First-principles data

formula; symmetry; system; theory; quadrupole coupling eQVzz/h of ¹⁷O [MHz]; net spin on the atom (in its Voronoi cell) [electrons]
α-quartz SiO2; P3221; B on Si's site next to Mg on Si's site, charge 0, spin 1/2, about C1 symmetry, nucleus: O with 1 O at 1.33 Å and 1 Si at 1.72 Å, 1.33 Å from the atom with the most spin; r2SCAN on HSE06 geometries; -13.7; 0.334